At the HSE06+D3 level, BiAl2P [I-42d, #122] shows a magnetic moment per atom of 0.00 μ_B/atom. At the r2SCAN+rVV10 level, the Sn2In6Cd2AsP9 (011) surface [C2, #5] shows an E_surf of 0.83 J m-2. At the r²SCAN level, Li2Cu9NiGa4S16 [Pm] shows a crystal density of 4.11 g/cm³, a decomposition energy ΔEd (compound minus competing phases) of 32 meV atom⁻¹, a cohesive energy of the solid of 3.78 eV/atom and a DOS at the Fermi level of 0.48 per eV per atom. At the perturbation theory (r2SCAN) level, Zn5Te4S [Imm2] shows a high-frequency dielectric constant used as input to AMSET of 7.5. According to G₀W₀@r2SCAN, before the exciton, Cs4Rb4Au7Br [P-43m] has a computed G0W0 band gap without excitonic effects of 2.64 eV. According to r²SCAN, Ca2Sr2BaGe2N6 [C2/m, #12] has a formation enthalpy of -0.86 eV/atom. According to Boltzmann equation in r2SCAN+U, with Mg's mass set to 58.7, NiMgO2 [P4/mmm, #123] (temperature: 300, mass of: Mg, mass: 58.7) (remark: without scattering by spins) has a Tr(κph)/3 at room temperature from the phonon Boltzmann equation at the r2SCAN+U level, with one atomic species assigned a different mass of 38.25 W m-1 K-1, a largest principal value of the r2SCAN+U BTE lattice thermal conductivity tensor at room temperature after mass substitution on one element of 39.65 W m-1 K-1, a lowest directional κL at room temperature (r2SCAN+U, phonon BTE, one element's mass altered) of 35.45 W m-1 K-1, a max/min anisotropy of κ_lat at room temperature from the r2SCAN+U phonon BTE with mass substitution on one element of 1.12, an isotopically pure κ_lat at room temperature (orientational average, phonon BTE, r²SCAN+U, mass substitution on one element) of 39.79 W m-1 K-1 and an a-axis phonon thermal conductivity κph at room temperature (Boltzmann transport, r2SCAN with Hubbard U, one element's mass artificially changed) of 39.65 W m-1 K-1. At the r2SCAN+rVV10 level, MnMgS2 [Pmn2_1, #31] shows a bulk modulus K of 39 GPa. At the r²SCAN level, VAl2LiN4 [Pmn2_1, #31] shows a shear modulus of 87 GPa and a modulus of elasticity in tension of 218 GPa. According to r²SCAN, the BeZrSi (10-11) surface [P6_3/mmc, #194] has a WF of 3.68 eV. According to r²SCAN, PtAlO2 [R-3m] has a mean interband contribution to Im ε between 800 and 2500 nm of 7.4, an average 700–1350 nm optical absorption per particle volume for a small spherical nanoparticle in water of 6.1 μm² per μm³ and an average 400–700 nm optical absorption per particle volume for a small spherical nanoparticle in water of 21.6 μm² per μm³. According to HSE06+D3, SnP2F12 [Fd-3m, #227] has a magnetic moment per atom of 0.00 μ_B/atom.